DFT results

* WTaSe4, Sb_W in a sheet, 16.7% Sb substitution: PBE work function 5.27 eV
* Mg4STe3 (P3m1), Sb substituting for Te (site 2 of 3), 1 in 12: LDA (remark: doubtful: the moment doesn't fit the electron count, so bands are partly filled on this k-mesh) net spin moment of the cell 0.817 μB, largest spin moment on one atom 0.183 μB
* CuZn2InSe4 (I-42m), neutral Cu vacancy, 32-atom cell, from the pure elements: MACE-MPA-0 (machine-learned potential) defect formation energy 0.33 eV
* rhombohedral CuAu4 (R-3m), (10-11) slab, thickness t = 5.0 Å: SevenNet-l3i5 (machine-learned potential) surface energy 0.91 J/m2; vs observed: Cu0.2Au0.8 (alloy): mean surface energy 1.14 J/m² (1123 K)